Simulation summary

Crystal  Symmetry  Case  Method  Remark  Result
AlGa3S6  Cm  -  LDA  -  hole eff. mass (directional harmonic avg.) 0.681 m_0
NH4At  P-43m  (110) surface, 6.2 Å film  HSE06  -  vertical distance between the film's topmost and bottommost nuclei 4.338 Å; closest atom–atom distance 1.017 Å
Zr3FeAl3Si2  P-62m  Hf on the Zr site, 11.1% Hf  optB88-vdW  -  average DOS within approximately ±0.4 eV of the Fermi level 0.639 states/eV per atom
MgYAuCu  F-43m  Ag on the Au site, 1 in 8  r2SCAN  -  average DOS within approximately ±0.4 eV of the Fermi level 0.573 states/eV per atom
ZnIr2Sn2  P-3m1  -  PBEsol  -  second-order elastic constant C33 273.2 GPa; second-order elastic constant C44 64.30 GPa; polycrystalline Poisson's ratio ν (Hill average) 0.343; longitudinal wave speed cL in a polycrystal 4.277 km s⁻¹; transverse elastic wave velocity in the polycrystal 2.094 km s⁻¹; θD from the mean sound velocity 267.6 K
HfZr2Ti2N5  Immm  neutral antisite Ti on the Zr sublattice, 50-atom cell  r2SCAN  -  mean radial shift ⟨Δr⟩ of the defect's first neighbours (negative if inward) -0.055 Å; maximum host-atom displacement Δr_max 0.060 Å
Mg4Ga2BiSbN8  Pm  -  PBEsol  doubtful: the gap is so narrow that the bands may be inverted  hole eff. mass (directional harmonic avg.) 1.595 m_0
SrCa3Au4  P4/mmm  neutral Ca vacancy (site 1 of 3), 32-atom cell, from the pure elements  HSE06  doubtful: it includes the strain energy of another functional's geometry  formation energy 1.76 eV